DFT results

PBE predicts that the (11-20) facet of ordered Mg0.5Hg0.5Se0.5Te0.5 (R3m) (6.7 Å slab) has an electron affinity of 3.8 eV.

r2SCAN+rVV10 gives the (010) surface of PtCu3 (C2/m) (5.4 Å film) (remark: doubtful: it includes the strain energy of another functional's geometry) a surface energy per unit area of 2.2 J m⁻².